## Bi2ZrSb [Cmc21]
AM05 results
volume: 27 Å³/atom

## pyrite-type nickel(II) fluoride, up-up-down-down antiferromagnetic order
PBEsol+U results
net magnetic moment: 0.0 μB/atom

## In2Sc5N7 [C2/m], C2/m chemical order, 48% hetero-pairs
r2SCAN+rVV10 results
calculated smallest direct gap: 1.679 eV

## Ni2CoHf3Si3 [P3m1], uniaxial [0001] strain of +1.5%
PBEsol results
calculated band gap: 0.0 eV

## GaBr2I [C2/m]
HSE06+D3 results
calculated smallest direct gap: 2.992 eV
shear modulus (Hill average): 6.85 GPa
Young's modulus (Hill average): 17.70 GPa
Poisson's ratio (Hill average): 0.293

## C40 chromium disilicide [P6222], +1.5% biaxial strain parallel to (0001)
HSE06 results
strain normal to the (0001) plane: -0.715 %

## C10H8Cl2CuI2N2 [P-1]
r2SCAN results
remark: doubtful: the result may have an error that comes from the set-up or the analysis
mean electron effective mass: 3.50 m_e

## SnGaYSi [P4/mmm], +1% biaxial strain parallel to (110)
r2SCAN results
volume: 21 Å³/atom

## CaCu2O3 [Pmmn], +1% biaxial strain in the (001) plane, other dimensions held
r2SCAN+D3(BJ)-ATM results
density of states within about 0.4 eV of the Fermi level: 0.282 states/eV per atom
energy relative to the unstrained cell: 1.919 meV/atom
mean in-plane stress, positive in tension: 2.492 GPa

## TiTa [P4/nmm], -3% biaxial strain parallel to (100)
PBEsol results
density of states within about 0.2 eV of the Fermi level: 1.820 states/eV per atom
mean Fermi velocity: 3.294 10⁵ m/s
energy relative to the unstrained cell: 15.87 meV/atom
mean in-plane stress, positive in tension: -4.080 GPa

## MgCd3Zn2Se6 [Cm], -1.5% biaxial strain in the (001) plane
PET-OMat-S (machine-learned potential) results
energy relative to the unstrained cell: 2.721 meV/atom
mean in-plane stress, positive in tension: -1.069 GPa

## La5As4Bi [I4/mmm]
SCAN+rVV10 results
formation energy: -1.6 eV/atom

## C2Br3N [P21/c], at 1.5 GPa
HSE06+D3(BJ) results
calculated band gap: 4.4 eV

## LaRuGa3 [I4mm]
PET-OMat-S (machine-learned potential) results
bulk modulus: 72 GPa

## zircon lutetium orthovanadate, uniaxial [110] strain of -0.5%
SevenNet-0 (machine-learned potential) results
energy relative to the unstrained cell: 0.081 meV/atom
uniaxial stress, positive in tension: -0.386 GPa

## SbGaSeTe2 [R3m], at 4 GPa
LDA results
calculated band gap: 0.0 eV

## Cu7S5SeTe [R3m], at 9 GPa
r2SCAN results
change in volume: -8.722 %

## Cr7V [P4/mmm]
HSE12 results
remark: without LO-TO splitting
highest zone-center phonon frequency: 397 cm-1

## Zn3SeTe2 [I-4m2]
PET-MAD-S 1.6 (machine-learned potential) results
formation energy: -0.7 eV/atom

## Cs3O4F [I4/mmm]
r2SCAN results
density: 4.123 g/cm³
mean distance to the nearest neighbour: 2.131 Å
lattice constant a: 4.328 Å
lattice constant c: 20.71 Å
mean distance from the Cs site to its first shell of neighbours: 3.103 Å

## La5Sn2O12 [C2/m]
SevenNet-0 (machine-learned potential) results
lowest optical phonon at the zone centre (negative if imaginary): 76.63 cm⁻¹

## MoP2 [C2/m]
PBEsol results
density of states within about 0.2 eV of the Fermi level: 0.219 states/eV per atom

## RuRhCo4 [C2/m]
AM05 results
remark: doubtful: it includes the strain energy of another functional's geometry
formation energy: 0.5 eV/atom

## FeRhCaAsP [Imm2], +0.75% [010]/[001] shear strain
PBEsol+DMFT results
largest lasting moment of a d shell in the paramagnet: 0.352 μB
largest instantaneous moment of a d shell: 1.772 μB
mass enhancement of the quasiparticles: 1.288